Simulation summary

Within LAK on r2SCAN geometries, an In atom (neighbours O at 1.99, 2.03, 2.07 and 2.15 Å; nearest metal Ga at 2.90 Å; 4.58 Å from the defect) at an O vacancy (charge +1; the missing O was bonded to 1 In, 1 Ga and 1 Zn; nearest metals Zn at 1.9 Å, In at 2.1 Å, Ga at 2.1 Å, Ga at 3.1 Å and Zn at 3.7 Å) in amorphous InGaZnO4 of low density (4.75 g/cm³) (remark: not checked against measurements; a learned potential made the glass; the isotropic part lacks core polarization; this form is never the stable one in HSE06) is found to have a Fermi contact term for ¹¹⁵In of 31.1 MHz, a principal value of A(¹¹⁵In) with the smallest magnitude of 28.5 MHz, a ¹¹⁵In A-tensor principal value (middle by absolute value) of 29.8 MHz and a principal ¹¹⁵In hyperfine coupling constant of greatest magnitude of 34.9 MHz.